1. CdIn35Bi35O (Pm), (001)-oriented surface: RPBE E_ads(H) from RPBE -0.56 eV
2. Cs2HgCl4 (Pnma): DD-r2SCANH with spin-orbit coupling calculated bandgap energy 6.00 eV